- cubic yttrium(III) oxide, oxygen–yttrium divacancy (v$_{\mathrm{O}}$–v$_{\mathrm{Y}}$), lowest-energy configuration for each charge state: HSE06 (remark: not checked against measurements) defect relaxation volume in charge state -2 at E$_F$ = E$_{VBM}$ 10.3 Å³, Ω$_{rel}$ for q = -2 with E$_F$ at the conduction-band minimum 1.0 Å³
- gas-phase reaction ZnMe(NHiPr) → ZnHMe + HN=CMe2: ωB97M-V//PBE0-D3(BJ) (remark: not checked against measurements) ΔH_298K for the reaction 91.2 kJ mol⁻¹, Gibbs energy change on reaction at 298 K and 1 bar 50 kJ mol⁻¹, Gibbs energy change on reaction at 500 K and 1 bar 20 kJ mol⁻¹, Gibbs energy change on reaction at 700 K and 1 bar -10 kJ mol⁻¹
- crystalline HgBr$_2$, molecular crystal, space group Cmc21, 2 formula units per primitive cell: PBE0-D4//rev-vdW-DF2 (remark: the same calculation in rev-vdW-DF2 missed its lab check on differences between like compounds) static sublimation energy without vibrational contributions 87.4 kJ mol⁻¹, latent heat of sublimation at 298 K 83.8 kJ mol⁻¹, D4 contribution to ΔE$_{sub}$ (static) 66.7 kJ mol⁻¹
- amorphous In-Ga-Zn oxide (In:Ga:Zn = 1:2:1), O atom (bonded to 2 In, 1 Ga and 1 Zn; 3.96 Å from the defect) at interstitial H (charge -1; as H on metal; nearest metals Zn at 1.6 Å, In at 1.9 Å, Ga at 2.8 Å, In at 2.9 Å and In at 2.9 Å): r²SCAN (remark: such values missed their lab check; a learned potential made the glass; usually not the lowest form at this charge) ¹⁷O quadrupolar coupling constant C_Q 2.85 MHz, asymmetry η$_Q$ of the quadrupole coupling tensor 0.11